Calculated properties

MnGaSn in I4/mmm, (001) surface, 6.1 Å film; r²SCAN; magnetic moment: 1.18 Bohr magnetons per atom
(110)-oriented ordered PbS$_{0.5}$Se$_{0.5}$ surface in No. 141, slab thickness = 8.5 Å; LAK; ionisation energy: 4.77 eV
SnGa$_{3}$Mg$_{4}$Sr$_{4}$ in No. 6; LDA (remark: doubtful: it includes the strain energy of another functional's geometry); energy of mixing ΔE$_{mix}$ (reference states: SrMgSn and SrMgGa, both in space group Pnma): 5.326 meV atom⁻¹
Mg3Cd3S4Te2 in P3m1, Sb substituting for Te (next to 3 Cd and 1 Mg), 1 in 8; r²SCAN (remark: doubtful: the moment doesn't fit the electron count, so bands are partly filled on this k-mesh); net spin magnetisation per cell: 0.556 μB; max. atomic spin moment m$_{s}$: 0.169 μB
(010)-oriented Al$_{5}$Rh$_{6}$Ti surface in No. 65, slab thickness = 12.6 Å; r²SCAN; work function: 4.96 eV
PbAgAsS$_{3}$ in No. 14; MACE-MPA-0 (machine-learned potential); heat of formation: -0.27 eV per atom
CoSc$_{2}$Si$_{2}$ in No. 12; LDA; average DOS within approximately ±0.2 eV of the Fermi level: 0.733 states/eV per atom
PdAuAg4 in C2/m, (100) surface, 4.3 Å film; PET-OMat-S (machine-learned potential); surface energy σ: 0.93 J m⁻²
Sc2Rh5CuB2 in P4/mbm; r²SCAN+SOC; average DOS within approximately ±0.4 eV of the Fermi level: 0.469 states/eV per atom
VLaO$_{4}$ in No. 88, neutral lanthanum vacancy defect, relative to the pure elements, supercell of 48 atoms; r²SCAN+D3(BJ); formation enthalpy: 16.04 eV
YPt4Ge in Pmma; r²SCAN+SOC; average DOS within approximately ±0.4 eV of the Fermi level: 0.338 states/eV per atom
MnYGe in No. 62; vdW-DF-C09; average DOS within approximately ±0.4 eV of the Fermi level: 0.799 states/eV per atom; max. atomic spin moment m$_{s}$: 2.971 μB
Rh$_{2}$MgSi in No. 63, neutral silicon vacancy defect, periodic cell with 24 atoms; r²SCAN+SOC; average DOS within approximately ±0.4 eV of the Fermi level: 0.560 states/eV per atom
(100)-oriented InZn$_{2}$La$_{2}$ surface in No. 127, slab thickness = 14.4 Å; HSE06; work function: 2.72 eV
Ti$_{5}$Ge$_{3}$ in No. 193, rhodium-for-titanium substitution (15-fold site), 1 of 20 replaced; r²SCAN; cell length a: 7.545 Å; lattice parameter c: 5.193 Å; ⟨d⟩ from the doped site to its 15 NNs: 3.019 Å; volume change per atom: -0.638 %
(100)-oriented Ga$_{3}$NbTi$_{4}$ surface in No. 139, slab thickness = 10.9 Å; r²SCAN; mean nearest-neighbour (NN) spacing: 2.685 Å; separation of the film's two opposite outermost atomic planes: 9.262 Å; shortest interatomic contact: 2.650 Å
(001)-oriented MnP-type NiSi surface, slab thickness = 8.3 Å; HSEsol (remark: doubtful: it includes the strain energy of another functional's geometry); surface energy σ: 2.21 J m⁻²
Ba2SrAu6 in P6/mmm, (10-10) surface, 14.3 Å film; r²SCAN+SOC; average DOS within approximately ±0.2 eV of the Fermi level: 0.259 states/eV per atom
MnCsO$_{6}$At in No. 149; r²SCAN; max. atomic spin moment m$_{s}$: 2.732 μB
MoTa$_{2}$Si$_{2}$C$_{5}$ in No. 156; PBEsol+DMFT; largest long-lived d-shell local moment in the paramagnetic state: 0.244 μB; max. instantaneous d moment: 1.750 μB
CoMoGe$_{4}$ in No. 26; PBEsol; average volume per atom: 14.6 Å³ per atom
(001)-oriented Co$_{4}$Ir$_{3}$ surface in No. 2, slab thickness = 11.6 Å; r²SCAN; average DOS within approximately ±0.2 eV of the Fermi level: 1.188 states/eV per atom; degree of spin polarisation around E$_{F}$: -24.81 %; max. atomic spin moment m$_{s}$: 2.030 μB
Ga$_{2}$Ag$_{2}$Ca in No. 129, neutral nitrogen interstitial, periodic cell with 30 atoms; HSE06; average DOS within approximately ±0.4 eV of the Fermi level: 0.329 states/eV per atom
(110)-oriented Pd$_{3}$Se surface in No. 63, slab thickness = 13.6 Å; HSE06; calculated VBM–CBM gap: 0.00 eV
L12 NbRu3 in Pm-3m; GAM; average volume per atom: 14.7 Å³ per atom
RaAs3 in C2/m, K substituting for Ra, 1 in 8; PBEsol; average DOS within approximately ±0.4 eV of the Fermi level: 0.139 states/eV per atom
Hf3Zr3P2As2 in Cm; LDA (remark: doubtful: it includes the strain energy of another functional's geometry); energy of mixing ΔE$_{mix}$ (reference states: Hf$_{3}$PAs and Zr$_{3}$PAs, both in space group Cmcm): -0.393 meV atom⁻¹
Ba2HgO2Br2 in C2/m; WC; m$_{e}$*: 0.50 m_e
CuFe$_{2}$Hf$_{3}$ in No. 123; PBEsol; average DOS within approximately ±0.2 eV of the Fermi level: 0.567 states/eV per atom; Hill shear modulus: 66.87 GPa; Hill-averaged Young's modulus: 177.2 GPa; stiffness matrix element C11: 287.1 GPa; stiffness matrix element C12: 113.2 GPa; stiffness matrix element C13: 114.5 GPa
AlIn2GaTeSeS2 in Pm; HSE06; hole effective mass (harmonic mean over directions): 0.543 m_e
Au$_{4}$Ca$_{3}$ in No. 148, zinc-for-gold substitution (site 1 of 3), 1 of 16 replaced; GAM; average DOS within approximately ±0.4 eV of the Fermi level: 0.442 states/eV per atom
CuAgScY in No. 216; HSE06; calculated VBM–CBM gap: 0.00 eV